DFT results

compound	case	theory	ionization energy [eV]
MgZnO$_2$	(110) slab, about 8 Å thick ({100} on the underlying cubic axes)	GGA-PBEsol	4.6